Simulation summary

Within PET-OMat-S+D3(BJ) (machine-learned potential), orthorhombic In$_{3}$PAs$_{2}$ (Pmm2, orthorhombic) is found to have a bulk elastic modulus of 57 GPa.